{"compound": "O vacancy with added NH near the a-SiO2/a-InGaZnO4 interface", "system": "within non-crystalline InGaZnO4, 3.3 Å from interface no. 1", "method": "DFT-r2SCAN", "remark": "one site in one model; a metastable level in HSE06; the glass itself may hold the carrier; the passivant doesn't stay bonded at the defect; includes a wider rearrangement of the stack; an unsure charge correction; its depth differs with its charge; the same calculation in HSE06 missed its lab check", "transition level above valence band of amorphous InGaZnO4 (+6/+5) [eV]": 0.28, "transition level above valence band of amorphous InGaZnO4 (+5/+4) [eV]": 0.26, "transition level above valence band of amorphous InGaZnO4 (+4/+3) [eV]": 0.96}